Simulation summary

Formula, Space group, System, Method, Remark, Energy of formation [eV/atom], observed
GdRuPdSi₂ (gadolinium ruthenium palladium silicide), "I-4m2, tetragonal", -, SevenNet-l3i5 (machine-learned potential), -, -0.88, -
GeAlAsSe, "P4/mmm, tetragonal", -, optB88-vdW, doubtful: it includes the strain energy of another functional's geometry, -0.26, -
Zn₆TeSO₄, "Cm, monoclinic", -, MACE-MPA-0 (machine-learned potential), -, -1.15, -
Zn₃SSe₂, "Cmc2₁, orthorhombic", -, PET-OMAD-S+D3(BJ) (machine-learned potential), -, -0.69, -
bismuth(III) bromide, "C2/m, monoclinic", -, PBE+D3(BJ), -, -0.98, BiBr3 (P21/c): formation enthalpy -0.716 eV/atom (298 K)
Al3GaSe4, I-42m, -, DFT-PBEsol, -, -0.37, -
GaAl₃B₂As₆, "Cm, monoclinic", -, PET-OMat-S (machine-learned potential), -, -0.15, -
Mg₂SnBr₆ (magnesium tin bromide), "C2/m, monoclinic", "atomically thin sheet, 1-layer slab", TPSS, doubtful: it includes the strain energy of another functional's geometry, -1.38, -